formula  case  theory  remark  result
glassy aluminum-oxygen (40 at.% Al and 60 at.% O)  Au$_\text{i}$  HSE06  this method missed its lab check; a learned potential made the glass; often inside a band  trap level σ over sites (vertical transition +2 → +3, energies from E$_{v}$) 0.36 eV; trap level σ over sites (vertical transition +1 → +2, energies from E$_{v}$) 0.32 eV
glassy yttrium-oxygen (40 at.% Y and 60 at.% O)  Cl$_\text{O}$  HSE06  this method missed its lab check; a learned potential made the glass; only 2 of 6 sites gave a value  trap level σ over sites (vertical transition 0 → +1, energies from E$_{v}$) 0.25 eV
glassy lanthanum-oxygen (40 at.% La and 60 at.% O)  Na$_\text{La}$  HSE06  this method missed its lab check; a learned potential made the glass  trap level σ over sites (vertical transition -1 → -2, energies from E$_{v}$) 0.11 eV
glassy Si$_{3}$N$_{4}$  Ca$_\text{Si}$  HSE06  this method missed its lab check in oxides; a learned potential made the glass  trap level σ over sites (vertical transition -1 → -2, energies from E$_{v}$) 0.46 eV